DFT results

Task: estimate the PBE+D3(BJ) result for molybdenum-site niobium (Nb(Mo)) in MoTaS₄ (space group P6̄m2, No. 187) (site fraction 1/4).
Answer: substitution energy E_sub -0.6 eV

Task: estimate the r²SCAN result for mercury-site gold (Au(Hg)) in ZnHg₂Te₃ (space group C2, No. 5) (site fraction 1/8) (remark: doubtful: it includes the strain energy of another functional's geometry).
Answer: substitution energy E_sub 0.6 eV

Task: estimate the PBEsol+D3(BJ) result for silicon-site boron (B(Si)) (site 2 of 2) in SnSi₂N₄ (space group P2₁/m, No. 11) (site fraction 1/8) (remark: doubtful: it includes the strain energy of another functional's geometry).
Answer: substitution energy E_sub 2.7 eV

Task: estimate the PBE result for Bi substituting for Ru in RuTe2 (space group Pa-3) (1 in 8) (remark: doubtful: it includes the strain energy of another functional's geometry).
Answer: substitution energy E_sub 1.9 eV

Task: estimate the optB86b-vdW result for antimony-site germanium (Ge(Sb)) in Ga₂AsSb (space group P3m1, No. 156) (site fraction 1/9) (remark: doubtful: it includes the strain energy of another functional's geometry).
Answer: substitution energy E_sub 0.3 eV

Q: What does PBEsol give for P substituting for Te in PtTe2 (space group P-3m1) (1 in 18)?
A: The substitution energy E_sub is 0.5 eV.

Task: estimate the PET-MAD-S 1.6 (machine-learned potential) result for yttrium-site lanthanum (La(Y)) in rock-salt yttrium monoantimonide (space group Fm3̄m, No. 225) (site fraction 1/16).
Answer: substitution energy E_sub -0.1 eV

Task: estimate the PBEsol+D3(BJ) result for antimony-site tin (Sn(Sb)) (next to 2 Al and 2 Ga) in AlGa₃P₂Sb₂ (space group Cm, No. 8) (site fraction 1/8) (remark: doubtful: it includes the strain energy of another functional's geometry).
Answer: substitution energy E_sub 0.7 eV

Task: estimate the PET-OMat-S (machine-learned potential) result for aluminum-site cadmium (Cd(Al)) (next to 1 Co) in Al₆Ag₃Co (space group P3m1, No. 156) (site fraction 1/18).
Answer: substitution energy E_sub 0.4 eV

Task: estimate the PBE result for I substituting for Se in 1T-PtSe2 (space group P-3m1) (1 in 18) (remark: doubtful: it includes the strain energy of another functional's geometry).
Answer: substitution energy E_sub 0.9 eV

Task: estimate the MACE-MPA-0 (machine-learned potential) result for nitrogen-site silicon (Si(N)) in Hf₂N₂S (space group P6₃/mmc, No. 194) (site fraction 1/12).
Answer: substitution energy E_sub 7.0 eV

Q: What does r²SCAN give for tantalum-site hafnium (Hf(Ta)) in NbTa₂N₃ (space group R32, No. 155) (site fraction 1/8) (remark: doubtful)?
A: The substitution energy E_sub is -0.3 eV.

Q: What does MACE-MPA-0+D3(BJ) (machine-learned potential) give for nitrogen-site oxygen (O(N)) (site 1 of 4) in α-trisilicon tetranitride (site fraction 1/16)?
A: The substitution energy E_sub is -1.5 eV.

Task: estimate the PBEsol result for tellurium-site antimony (Sb(Te)) in Hg₂STe (space group R3m, No. 160) (site fraction 1/7).
Answer: substitution energy E_sub 0.8 eV

Q: What does PW91 give for germanium-site bismuth (Bi(Ge)) (site 2 of 7) in SiGe (space group Cm, No. 8) (site fraction 1/21) (remark: doubtful: it includes the strain energy of another functional's geometry)?
A: The substitution energy E_sub is 1.6 eV.

Q: What does r²SCAN give for oxygen-site nitrogen (N(O)) (site 2 of 4) in TiZr₂HfO₈ (space group P2, No. 3) (site fraction 1/32)?
A: The substitution energy E_sub is 5.6 eV.